First-principles data

Calculations on a B interstitial in monoclinic hafnium oxide (charge 0, spin 1/2, about C1 symmetry, nucleus: Hf with 7 O at 2.04 to 2.24 Å, 3.22 Å from the atom with the most spin) with r2SCAN on HSE06 geometries (remark: this charge is never the stable one) yield an atomic spin population (Voronoi partitioning) of 0.012 electrons.
With r2SCAN ΔSCF, we obtain for substitutional As on the Si site next to substitutional B on the C site in 4H-silicon carbide in P6_3mc, hexagonal (4H polytype, charge 0, on the C site with 4 Si at 1.89 Å and the Si site with 4 C at 1.89 to 1.90 Å, atom: C with 3 Si at 1.88 to 1.90 Å and 1 As at 1.94 Å, 1.9 Å from the defect) (remark: such values missed their lab check) a C 1s core-level shift relative to the same site in the perfect crystal of 0.51 eV, a C 1s XPS chemical shift vs. the mean of all carbon sites in the defect-free crystal of 0.54 eV, an initial-state C 1s binding-energy shift with respect to the corresponding site in the pristine crystal of 0.66 eV and a ΔE_B(C 1s) due to final-state effects (vs. the same site in the pristine host) of -0.15 eV.